With r2SCAN+rVV10, we obtain for antipolar orthorhombic (Pbca) HfO2 with La on 6.25% of the cation sites, Gd on 6.25% of the cation sites and compensating vacancies on 3.12% of the O sites (stress-free, one quasi-random Hf28La2Gd2O62 cell) a volume per cation site of 34.21 Å³.
With r2SCAN+rVV10, we obtain for polar o-HfO2 with 12.5% of the cations replaced by B and 3.12% of the O sites left vacant as compensation (zero stress, one Hf28B4O62 SQS supercell, coherent switching, oxygen moving across the cation planes, Pbcm pathway) a volume per cation site (at the transition state) of 32.65 Å³ and a calculated band gap (at the transition state) of 4.07 eV.
With r2SCAN+rVV10, we obtain for tetragonal (P42/nmc) HfO2 with Al on 12.5% of the cation sites and compensating vacancies on 3.12% of the O sites, with the dopants filling adjacent cation planes in turn, normal to the polar phase's a axis (unstrained Hf28Al4O62 supercell) (remark: the tetragonal cell is distorted, and is tetragonal only on average) a volume per cation site of 32.49 Å³.
With r2SCAN+rVV10, we obtain for HfO2 in the orthorhombic Pbcn structure with 6.25% Ti substitution on the cation sublattice (on a (111) polar-phase template at +3% epitaxial strain, in its own energetically favored orientation, one Hf30Ti2O64 quasirandom configuration) a volume per cation site of 35.79 Å³ and a mean in-plane stress (positive if tensile) of 1.8 GPa.
With r2SCAN+rVV10, we obtain for the tetragonal P42/nmc phase of ZrO2 with Mo substituting on 6.25% of the cation sublattice, charge-balanced by vacancies on 3.12% of the cation sites (fully relaxed Zr29Mo2O64 supercell, one special quasi-random structure) a volume per cation site of 33.75 Å³.
With r2SCAN+rVV10, we obtain for Al0.75Sc0.25N (wurtzite), Ga content 8.33% of cation sites ((0001)-oriented film at +2% biaxial strain, single Al32Sc12Ga4N48 special quasirandom structure) a volume per cation site of 23.03 Å³, a c/a ratio of 1.496, a mean internal parameter u of 0.3995 and a mean in-plane stress (positive if tensile) of 6.4 GPa.
Calculations on wurtzite GaN with 12.5% Mg and 12.5% Ti on the cation sublattice (fully relaxed Ga36Mg6Ti6N48 supercell, one special quasi-random structure) with r2SCAN+rVV10 yield a volume per cation site of 23.19 Å³, a c/a ratio of 1.607 and a mean internal parameter u of 0.3802.
Calculations on m-phase HfO2 (P21/c) containing aluminum at 6.25% and niobium at 6.25% of all cations (on a (001) polar-phase template at +2% epitaxial strain, in its own energetically favored orientation, one Hf28Al2Nb2O64 quasirandom configuration) with r2SCAN+rVV10 yield a volume per cation site of 33.98 Å³ and a mean in-plane stress (positive if tensile) of 0.7 GPa.
Calculations on non-polar orthorhombic (Pbcn) HfO2 with Er on 6.25% of the cation sites and compensating vacancies on 1.56% of the O sites (stress-free, one quasi-random Hf30Er2O63 cell) with r2SCAN+rVV10 yield a volume per cation site of 36.42 Å³.
With r2SCAN+rVV10, we obtain for cubic rocksalt (B1) GaN with magnesium and hafnium substituting 25% and 25% of the cations, respectively (fully relaxed Ga24Mg12Hf12N48 supercell, one special quasi-random structure) a volume per cation site of 20.55 Å³.
With r2SCAN+rVV10, we obtain for P42/nmc-phase Hf0.5Zr0.5O2 whose cation sites are 3.12% Ga and whose anion sites are 1.56% F (fully relaxed Zr16Hf15GaO63F supercell, one special quasi-random structure) a volume per cation site of 33.32 Å³.
Calculations on polar orthorhombic Hf0.5Zr0.5O2 (space group Pca2_1) with 6.25% of the cations replaced by Sc and 3.12% by W (fully relaxed Zr15Hf14Sc2WO64 supercell, one special quasi-random structure) with r2SCAN+rVV10 yield a volume per cation site of 33.37 Å³ and a mean polar displacement of the anions from their fluorite sites of 0.284 Å.
Calculations on GaN (wurtzite), Sc content 20.8% of cation sites (fully relaxed Ga38Sc10N48 supercell, one special quasi-random structure) with r2SCAN+rVV10 yield a volume per cation site of 23.77 Å³, a c/a ratio of 1.600 and a mean internal parameter u of 0.3817.
Calculations on Ga0.75Sc0.25N (wurtzite), In content 4.17% of cation sites (fully relaxed Ga34Sc12In2N48 supercell, one special quasi-random structure) with r2SCAN+rVV10 yield a volume per cation site of 24.31 Å³, a c/a ratio of 1.590 and a mean internal parameter u of 0.3834.
Calculations on layered hexagonal (held flat) GaN with Er on 8.33% of the cation sites (stress-free, one quasi-random Ga44Er4N48 cell) with r2SCAN+rVV10 yield a volume per cation site of 22.99 Å³ and a c/a ratio of 1.399.
Calculations on wurtzite AlN with 4.17% Mg and 4.17% Sn on the cation sublattice (zero stress, single Al44Mg2Sn2N48 SQS, lowest-energy unconstrained switching path found, 48 f.u. reversed) with r2SCAN+rVV10 yield a volume per cation site (at the transition state) of 21.67 Å³, a c/a ratio (at the transition state) of 1.620 and a calculated band gap (at the transition state) of 3.66 eV.
With r2SCAN+rVV10, we obtain for polar o-ZrO2 with 6.25% of the cations replaced by Gd and 1.56% of the O sites left vacant as compensation (uniform cation-plane-crossing switching path through Pbcm (oxygen crosses), (111) film, ε_biax = 0%, one quasirandom Zr30Gd2O63 cell) (remark: 4f levels left out) a volume per cation site (at the transition state) of 33.79 Å³ and a calculated band gap (at the transition state) of 3.54 eV.
Calculations on AlN (wurtzite), B content 4.17% of cation sites ((0001) film, in-plane biaxial strain -3%, a single quasi-random Al46B2N48 configuration, best (lowest) unconstrained path found for reversing P in 48 f.u.) with r2SCAN+rVV10 yield a volume per cation site (at the transition state) of 19.84 Å³, a c/a ratio (at the transition state) of 1.714 and a calculated band gap (at the transition state) of 4.80 eV.
Calculations on wurtzite ZnO with Na on 4.17% of the cation sites and Ga on 4.17% of the cation sites (stress-free, one quasi-random Zn44Na2Ga2O48 cell) with r2SCAN+rVV10 yield a volume per cation site of 23.60 Å³, a c/a ratio of 1.609 and a mean internal parameter u of 0.3803.
Calculations on Hf0.5Zr0.5O2:Sn (Pca2₁, Sn on 6.25% of cation sites) ((001)-oriented film at 0% biaxial strain, single Hf15Zr15Sn2O64 special quasirandom structure) with r2SCAN+rVV10 yield a volume per cation site of 33.51 Å³, a mean polar displacement of the anions from their fluorite sites of 0.281 Å and a mean in-plane stress (positive if tensile) of 0.0 GPa.
Calculations on antipolar orthorhombic Pbca Hf0.5Zr0.5O2 with a calcium cation fraction of 3.12% and a compensating oxygen-vacancy concentration of 1.56% of O sites (on a (111) polar-phase template at +1% epitaxial strain, in its own energetically favored orientation, one Zr16Hf15CaO63 quasirandom configuration) with r2SCAN+rVV10 yield a volume per cation site of 33.99 Å³ and a mean in-plane stress (positive if tensile) of 4.8 GPa.
With r2SCAN+rVV10, we obtain for wurtzite AlN with Mg on 8.33% of the cation sites and Zr on 8.33% of the cation sites ((0001) film at +1% biaxial strain, one quasi-random Al40Mg4Zr4N48 cell) a volume per cation site of 22.10 Å³, a c/a ratio of 1.549, a mean internal parameter u of 0.3901 and a mean in-plane stress (positive if tensile) of 3.9 GPa.
Calculations on Hf0.5Zr0.5O2 with the monoclinic P21/c structure, Al acceptors on 12.5% of the cation sublattice, O-site vacancies (3.12%) providing charge compensation (on a (111) polar-phase template at 0% epitaxial strain, in its own energetically favored orientation, one Hf14Zr14Al4O62 quasirandom configuration) with r2SCAN+rVV10 (remark: the monoclinic phase is strongly distorted) yield a volume per cation site of 34.40 Å³ and a mean in-plane stress (positive if tensile) of 2.5 GPa.
With r2SCAN+rVV10, we obtain for GaN (wurtzite), Sc content 41.7% of cation sites ((0001)-oriented film at -3% biaxial strain, single Ga28Sc20N48 special quasirandom structure) a volume per cation site of 24.26 Å³, a c/a ratio of 1.658, a mean internal parameter u of 0.3754 and a mean in-plane stress (positive if tensile) of -8.7 GPa.